Simulation summary

an O vacancy near the interface of orthorhombic Hf0.5Zr0.5O2(100) on amorphous SiO2 (1.8 Å into the orthorhombic Hf0.5Zr0.5O2 from interface 2, at a site bonded to 1 Hf + 2 Zr) was studied in HSE (remark: one site in one model; this method missed its lab check), where its A_iso(91Zr) of the atom with the highest spin population, q = -1 equals 24.2 MHz.